DFT results

When intermetallic Zr2Ga3Al3 (space group I-4m2, tetragonal) is calculated with PET-OMAD-S (machine-learned potential), the enthalpy of formation is -0.5 eV per atom.
We ran GGA-PBE on TiSiC2 (space group P3m1, trigonal) and found that its G_VRH is 77.38 GPa, its aggregate Young's modulus Y (VRH) is 203.2 GPa, its elastic tensor component C11 is 329.5 GPa, its elastic tensor component C12 is 110.5 GPa and its elastic tensor component C13 is 105.2 GPa.
We ran r²SCAN on HfTaMoC3 (hafnium tantalum molybdenum carbide) (space group P3m1, trigonal) and found that its electronic DOS in a window of about ±0.4 eV centered on the Fermi energy is 0.362 states/eV per atom.
We ran GGA-PBEsol on GaAl2P3 (gallium aluminum phosphide) (space group I-4m2, tetragonal) and found that its length of lattice vector a is 3.862 Å, its unit-cell edge length c is 16.37 Å, its crystallographic density Dx is 2.946 g/cc, its mean nearest-neighbor separation is 2.363 Å, its shortest Al nearest-neighbour distance is 2.365 Å and its maximum distance from Al to its first-shell neighbors is 2.367 Å.